Within r²SCAN, the (21-30) face of hexagonal Mn3Sn (P6_3/mmc, no. 194) is found to have a surface energy per unit area of 1.21 J/m^2.
Within r2SCAN+rVV10, MgHgSi2P4 (I-4) is found to have a modulus of rigidity of 41 GPa and a modulus of elasticity of 105 GPa.
Within r²SCAN, Ti2Pt2GeSi (P-4m2, no. 115) is found to have a ΔHf of -1.02 eV per atom.
Within r2SCAN+rVV10, Li2CaRh2Ga2 (R-3m, no. 166) is found to have a ΔHf of -0.47 eV per atom.
Within GGA-PBEsol, CaPt8Zn23 (P4/mmm) is found to have a ΔHf of -0.40 eV per atom.
Within r2SCAN+rVV10, CsTaW6S14 (P-6, no. 174) is found to have a bulk elastic modulus of 34 GPa.
Within r²SCAN, the (301) face of Ag4Au4As (I4/mmm, no. 139) (slab: large) is found to have an E_ads of COOH (r2SCAN) of -0.54 eV, an E_ads of HCOO (r2SCAN) of -0.88 eV and an E_ads(COOH) − E_ads(HCOO) (r2SCAN) of 0.33 eV.
BiMgTaO6 (P42nm) was studied in HSE, where its calculated Eg^dir equals 2.65 eV and its calculated band-gap energy (incl. SOC) equals 2.70 eV.